## Ca2HfS2Se2 (I4/mmm)
r2SCAN meta-GGA results
E_form: -1.89 eV atom⁻¹

## PdPt₄FeP (P4/mmm)
DFT-LDA results
remark: doubtful: it includes the strain energy of another functional's geometry
E_form: -0.31 eV atom⁻¹

## MoNbTi₂Si₄ (Pmmm)
r2SCAN meta-GGA results
E_form: -0.39 eV atom⁻¹

## Sc3As2Bi (P63/mmc)
r2SCAN meta-GGA results
E_form: -1.35 eV atom⁻¹

## C₄H₁₁NO₂Te (Pmn2₁)
HSE06+D3(BJ) results
remark: doubtful: it includes the strain energy of another functional's geometry
E_form: -0.22 eV atom⁻¹

## Pt₂Ti₄Si₃Ge (Amm2)
MACE-MPA-0 (machine-learned potential) results
E_form: -0.82 eV atom⁻¹

## HgCaRb₂F₆ (Fm3̄m)
HSE06 hybrid DFT results
E_form: -2.81 eV atom⁻¹

## Hg₃BeSTe₃ (R3m)
r2SCAN meta-GGA results
E_form: -0.19 eV atom⁻¹

## RhThSb (F4̄3m)
r2SCAN meta-GGA results
E_form: -1.19 eV atom⁻¹

## SnZnSSe (P6₃mc)
vdW-DF-cx results
remark: doubtful: it includes the strain energy of another functional's geometry
E_form: -0.39 eV atom⁻¹

## GeSeTe (P1)
HSE06+D3(BJ) results
remark: doubtful: it includes the strain energy of another functional's geometry
E_form: -0.09 eV atom⁻¹

## Al₄MnY₂Ge₂ (I4/mmm)
GGA-PBEsol results
E_form: -0.55 eV atom⁻¹

## GaCu₃Pd₄ (Cmmm), Cmmm order with 42% unlike pairs
GGA-PBEsol results
E_form: -0.34 eV atom⁻¹

## Pt₃Ta₂ (Immm)
LAK results
remark: doubtful: it includes the strain energy of another functional's geometry
E_form: -0.72 eV atom⁻¹

## W₇Ta (Immm)
GAM results
E_form: -0.05 eV atom⁻¹

## ZrY₃As₄ (Cmmm)
GGA-PBEsol results
E_form: -1.49 eV atom⁻¹